melt-quenched amorphous InGaZnO₄ (quench rate 3 K/ps), Ga atom (bonded to 4 O at 1.81 to 1.88 Å) (the higher in coupling of 2 such), quenched structure 5, no defects by HSE06 on r²SCAN geometries (remark: such values missed their lab check; a learned potential made the glass) -> quadrupole coupling C_Q of ⁷¹Ga 19.3 MHz